the hafnium zirconium tin oxide HfZr2SnO8 (Amm2) (+6.75% shear strain between [001] and [100]) was studied in PBEsol, where its strain energy per atom equals 1.962 meV/atom and its shearing stress (τ) equals 1.419 GPa.

the titanium tin sulfide TiSnS4 (Imma) (+1% uniaxial strain along [001]) was studied in LDA, where its strain energy per atom equals 0.305 meV/atom and its axial stress under uniaxial loading (tensile positive) equals 0.498 GPa.